formula, system, functional, remark, result
oxygen vacancy in amorphous In–Ga–Zn–O (In:Ga:Zn = 3:1:1), sample average, HSE06 (relaxed in HSE06) + transition-state theory with r2SCAN prefactors, a learned potential made the glass; not checked against measurements, "log10 of the defect's diffusivity in cm²/s (at 100 °C, Fermi level at the conduction band minimum, with trapping at charge 0) -19.1; log10 of the defect's diffusivity in cm²/s (at 200 °C, Fermi level at the conduction band minimum, with trapping at charge 0) -15.3; log10 of the defect's diffusivity in cm²/s (at 300 °C, Fermi level at the conduction band minimum, with trapping at charge 0) -12.9; log10 of the defect's diffusivity in cm²/s (at 400 °C, Fermi level at the conduction band minimum, with trapping at charge 0) -11.2"
hydrogen interstitial (H_i) in a-In-Ga-Zn-O with In:Ga:Zn = 1:2:1, "sample #6, 171 atoms", DD-PBE0 + transition-state theory with r2SCAN prefactors, "a learned potential made the glass; the activation energy is too high, to judge by measurements", "log10 of the defect's diffusivity in cm²/s (charge +1, at 100 °C) -18.3; log10 of the defect's diffusivity in cm²/s (charge +1, at 200 °C) -14.8; log10 of the defect's diffusivity in cm²/s (charge +1, at 300 °C) -12.5; log10 of the defect's diffusivity in cm²/s (charge +1, at 400 °C) -10.9"
oxygen vacancy (V_O) in amorphous indium zinc oxide with In:Zn = 5:1, "sample #1, 174 atoms", HSE06 + transition-state theory with r2SCAN prefactors, a learned potential made the glass; not checked against measurements, "log10 of the defect's diffusivity in cm²/s (at 100 °C, Fermi level at the conduction band minimum, with trapping at charge 0) -18.1; log10 of the defect's diffusivity in cm²/s (at 200 °C, Fermi level at the conduction band minimum, with trapping at charge 0) -14.6; log10 of the defect's diffusivity in cm²/s (at 300 °C, Fermi level at the conduction band minimum, with trapping at charge 0) -12.3; log10 of the defect's diffusivity in cm²/s (at 400 °C, Fermi level at the conduction band minimum, with trapping at charge 0) -10.8"
interstitial H in non-crystalline Ga-Zn oxide of metal ratio Ga:Zn = 1:1, "sample #2, 162 atoms", HSE06 (relaxed in HSE06) + transition-state theory with r2SCAN prefactors, "a learned potential made the glass; the activation energy is too high, to judge by measurements", "log10 of the defect's diffusivity in cm²/s (charge +1, at 100 °C) -16.6; log10 of the defect's diffusivity in cm²/s (charge +1, at 200 °C) -13.3; log10 of the defect's diffusivity in cm²/s (charge +1, at 300 °C) -11.2; log10 of the defect's diffusivity in cm²/s (charge +1, at 400 °C) -9.7"
interstitial H in non-crystalline In-Ga oxide of metal ratio In:Ga = 1:5, "sample #2, 180 atoms", HISS + transition-state theory with r2SCAN prefactors, "a learned potential made the glass; the activation energy is too high, to judge by measurements", "log10 of the defect's diffusivity in cm²/s (at 100 °C, Fermi level at the conduction band minimum, with trapping at charge -1) -23.8; log10 of the defect's diffusivity in cm²/s (at 200 °C, Fermi level at the conduction band minimum, with trapping at charge -1) -19.3; log10 of the defect's diffusivity in cm²/s (at 300 °C, Fermi level at the conduction band minimum, with trapping at charge -1) -16.3; log10 of the defect's diffusivity in cm²/s (at 400 °C, Fermi level at the conduction band minimum, with trapping at charge -1) -14.2"
O-vacancy defect in a-InGaZnO₄ cooled at 270 K ps⁻¹, "sample #2, 168 atoms", HSE06 (relaxed in HSE06) + transition-state theory with r2SCAN prefactors, a learned potential made the glass; not checked against measurements; corrected for the glass's own relaxation, "log10 of the defect's diffusivity in cm²/s (charge +2, at 100 °C) -20.5; log10 of the defect's diffusivity in cm²/s (charge +2, at 200 °C) -15.8; log10 of the defect's diffusivity in cm²/s (charge +2, at 300 °C) -12.9; log10 of the defect's diffusivity in cm²/s (charge +2, at 400 °C) -11.0"
oxygen vacancy in amorphous In–Ga–Zn–O (In:Ga:Zn = 2:1:2), "sample #7, 161 atoms", r2SCAN + transition-state theory, a learned potential made the glass; not checked against measurements, "log10 of the defect's diffusivity in cm²/s (charge +2, at 100 °C) -19.4; log10 of the defect's diffusivity in cm²/s (charge +2, at 200 °C) -15.4; log10 of the defect's diffusivity in cm²/s (charge +2, at 300 °C) -12.9; log10 of the defect's diffusivity in cm²/s (charge +2, at 400 °C) -11.1"
hydrogen interstitial (H_i) in a-In-Ga-Zn-O with In:Ga:Zn = 4:1:1, "sample #3, 174 atoms", HISS + transition-state theory with r2SCAN prefactors, "a learned potential made the glass; the activation energy is too high, to judge by measurements", "log10 of the defect's diffusivity in cm²/s (charge +1, at 100 °C) -20.0; log10 of the defect's diffusivity in cm²/s (charge +1, at 200 °C) -16.3; log10 of the defect's diffusivity in cm²/s (charge +1, at 300 °C) -13.8; log10 of the defect's diffusivity in cm²/s (charge +1, at 400 °C) -11.9"
oxygen vacancy in amorphous In–Ga–Zn–O (In:Ga:Zn = 5:1:6), sample average, HSE06 + transition-state theory with r2SCAN prefactors, a learned potential made the glass; not checked against measurements, "log10 of the defect's diffusivity in cm²/s (charge +2, at 100 °C) -18.1; log10 of the defect's diffusivity in cm²/s (charge +2, at 200 °C) -14.6; log10 of the defect's diffusivity in cm²/s (charge +2, at 300 °C) -12.3; log10 of the defect's diffusivity in cm²/s (charge +2, at 400 °C) -10.7"
oxygen vacancy in amorphous In–Ga–Zn–O (In:Ga:Zn = 1:3:6), "sample #6, 154 atoms", HSE06 (relaxed in HSE06) + transition-state theory with r2SCAN prefactors, a learned potential made the glass; not checked against measurements; corrected for the glass's own relaxation, "log10 of the defect's diffusivity in cm²/s (charge +2, at 100 °C) -21.0; log10 of the defect's diffusivity in cm²/s (charge +2, at 200 °C) -17.3; log10 of the defect's diffusivity in cm²/s (charge +2, at 300 °C) -14.9; log10 of the defect's diffusivity in cm²/s (charge +2, at 400 °C) -13.2"
interstitial H in non-crystalline In-Ga oxide of metal ratio In:Ga = 1:2, sample average, HSE06 + transition-state theory with r2SCAN prefactors, "a learned potential made the glass; the activation energy is too high, to judge by measurements", "log10 of the defect's diffusivity in cm²/s (at 100 °C, Fermi level at the conduction band minimum, with trapping at charge -1) -19.5; log10 of the defect's diffusivity in cm²/s (at 200 °C, Fermi level at the conduction band minimum, with trapping at charge -1) -15.6; log10 of the defect's diffusivity in cm²/s (at 300 °C, Fermi level at the conduction band minimum, with trapping at charge -1) -13.1; log10 of the defect's diffusivity in cm²/s (at 400 °C, Fermi level at the conduction band minimum, with trapping at charge -1) -11.4"
an O vacancy in amorphous In-Ga-Zn oxide (In:Ga:Zn = 2:3:1), 174-atom sample no. 5, DD-PBE0 + transition-state theory with r2SCAN prefactors, a learned potential made the glass; not checked against measurements, "log10 of the defect's diffusivity in cm²/s (at 100 °C, Fermi level at the conduction band minimum, with trapping at charge 0) -23.5; log10 of the defect's diffusivity in cm²/s (at 200 °C, Fermi level at the conduction band minimum, with trapping at charge 0) -18.8; log10 of the defect's diffusivity in cm²/s (at 300 °C, Fermi level at the conduction band minimum, with trapping at charge 0) -15.7; log10 of the defect's diffusivity in cm²/s (at 400 °C, Fermi level at the conduction band minimum, with trapping at charge 0) -13.6"
oxygen vacancy (V_O) in amorphous gallium zinc oxide with Ga:Zn = 2:1, "sample #2, 168 atoms", HSE06 (relaxed in HSE06) + transition-state theory with r2SCAN prefactors, a learned potential made the glass; not checked against measurements, "log10 of the defect's diffusivity in cm²/s (at 100 °C, Fermi level at the conduction band minimum, with trapping at charge 0) -30.5; log10 of the defect's diffusivity in cm²/s (at 200 °C, Fermi level at the conduction band minimum, with trapping at charge 0) -24.0; log10 of the defect's diffusivity in cm²/s (at 300 °C, Fermi level at the conduction band minimum, with trapping at charge 0) -19.8; log10 of the defect's diffusivity in cm²/s (at 400 °C, Fermi level at the conduction band minimum, with trapping at charge 0) -16.8"
oxygen vacancy (V_O) in amorphous indium zinc oxide with In:Zn = 1:2, "sample #2, 156 atoms", HSE06 (relaxed in HSE06) + transition-state theory with r2SCAN prefactors, a learned potential made the glass; not checked against measurements; corrected for the glass's own relaxation, "log10 of the defect's diffusivity in cm²/s (at 300 °C, Fermi level at the conduction band minimum, with trapping at charge 0) -10.6; log10 of the defect's diffusivity in cm²/s (at 400 °C, Fermi level at the conduction band minimum, with trapping at charge 0) -9.1"
interstitial H in non-crystalline Ga-Zn oxide of metal ratio Ga:Zn = 1:5, "sample #5, 150 atoms", HISS + transition-state theory with r2SCAN prefactors, "a learned potential made the glass; the activation energy is too high, to judge by measurements", "log10 of the defect's diffusivity in cm²/s (charge +1, at 100 °C) -18.8; log10 of the defect's diffusivity in cm²/s (charge +1, at 200 °C) -14.8; log10 of the defect's diffusivity in cm²/s (charge +1, at 300 °C) -12.3; log10 of the defect's diffusivity in cm²/s (charge +1, at 400 °C) -10.5"
oxygen vacancy (V_O) in amorphous indium gallium oxide with In:Ga = 1:1, "sample #2, 180 atoms", HSE06 + transition-state theory with r2SCAN prefactors, a learned potential made the glass; not checked against measurements; corrected for the glass's own relaxation, "log10 of the defect's diffusivity in cm²/s (at 100 °C, Fermi level at the conduction band minimum, with trapping at charge 0) -17.6; log10 of the defect's diffusivity in cm²/s (at 200 °C, Fermi level at the conduction band minimum, with trapping at charge 0) -14.2; log10 of the defect's diffusivity in cm²/s (at 300 °C, Fermi level at the conduction band minimum, with trapping at charge 0) -12.0; log10 of the defect's diffusivity in cm²/s (at 400 °C, Fermi level at the conduction band minimum, with trapping at charge 0) -10.5"
oxygen vacancy in amorphous In–Ga–Zn–O (In:Ga:Zn = 1:3:2), "sample #6, 168 atoms", HSE06 (relaxed in HSE06) + transition-state theory with r2SCAN prefactors, a learned potential made the glass; not checked against measurements, "log10 of the defect's diffusivity in cm²/s (charge +2, at 100 °C) -25.8; log10 of the defect's diffusivity in cm²/s (charge +2, at 200 °C) -20.9; log10 of the defect's diffusivity in cm²/s (charge +2, at 300 °C) -17.7; log10 of the defect's diffusivity in cm²/s (charge +2, at 400 °C) -15.4"
oxygen vacancy (V_O) in amorphous indium zinc oxide with In:Zn = 1:1, "sample #6, 162 atoms", r2SCAN + transition-state theory, a learned potential made the glass; not checked against measurements, "log10 of the defect's diffusivity in cm²/s (at 100 °C, Fermi level at the conduction band minimum, with trapping at charge 0) -18.8; log10 of the defect's diffusivity in cm²/s (at 200 °C, Fermi level at the conduction band minimum, with trapping at charge 0) -15.4; log10 of the defect's diffusivity in cm²/s (at 300 °C, Fermi level at the conduction band minimum, with trapping at charge 0) -13.2; log10 of the defect's diffusivity in cm²/s (at 400 °C, Fermi level at the conduction band minimum, with trapping at charge 0) -11.6"